Simulation summary

Crystal & Symmetry & Case & Method & Remark & Result \\
\hline
Ag$_2$CuMnO$_4$ & P2/m, #10 & - & r2SCAN+U & without LO-TO splitting & highest zone-center phonon frequency 689 cm-1 \\
ordered Mg$_{0.75}$Cd$_{0.25}$O & Pmn2$_1$, #31 & - & r²SCAN & - & largest shear thickness coupling k2 26.1 %; largest clamped film e31f 1.55 C/m²; largest harvesting figure 29.6 GPa \\
MnPS3 & C2/m & at 300 K & r2SCAN+rVV10 & - & cubic forces at classical thermal displacements percent of harmonic 16; four phonon percent of heat carrying phonons scattering 8; tunnelling percent of conductivity 3 \\
WMoSeS3 & P3m1 & - & r2SCAN+rVV10 & - & vibrational free energy (50 K) 49 meV/atom; vibrational free energy (100 K) 48 meV/atom; vibrational free energy (200 K) 36 meV/atom; vibrational free energy (298 K) 16 meV/atom; vibrational free energy (600 K) -85 meV/atom; vibrational free energy (1000 K) -276 meV/atom \\